{"formula": "K2SbNbO6", "sg": "P4/mmm, tetragonal", "case": "under 5 GPa pressure", "xc": "DFT-PBEsol", "lattice parameter along the a axis [Å]": 3.951, "lattice parameter c [Å]": 7.868, "theoretical density [g/cm³]": 5.258, "average nearest-neighbour interatomic distance [Å]": 2.133, "shortest O nearest-neighbour distance [Å]": 1.964, "longest O bond length in the first coordination shell [Å]": 1.975}
{"formula": "Mn6Co7Al16", "sg": "Fm-3m, cubic", "xc": "DFT-PBE", "lattice parameter along the a axis [Å]": 11.58}